[r2SCAN meta-GGA] Li₃Ta₈Ir₈Al₃Sn₅(112) slab [Cm] (remark: may be polar): surface energy = 2.29 J/m^2
[HSE06 hybrid DFT] Ca₂Sc₂O₅ [Pnma]: heat of formation = -3.34 eV/atom